DFT-HSE06 run on TaNiGa [F-43m], (110) surface, ending in half a plane of TaNiGa over TaNiGa, from the bulk band edges finished: ionization potential = 4.56 eV
DFT-HSE06 run on cubic Rb2TiF6 [Fm-3m], (111) surface, ending in Rb over 3 F, from the bulk band edges finished: ionization potential = 9.64 eV